We ran PBEsol on Y₂Au₃Si in Pmm2, no. 25 (+1.5% biaxial strain in the (100) plane, other dimensions held) and found that its density of states within about 0.2 eV of the Fermi energy is 0.474 states/eV per atom and its average in-plane normal stress (+ tensile, − compressive) is 4.624 GPa. When Ti₂Ru₂In in P4/mbm, no. 127 (on the lattice of Ti2Ni2In) is calculated with r2SCAN, the density of states within about 0.2 eV of the Fermi energy is 0.893 states/eV per atom.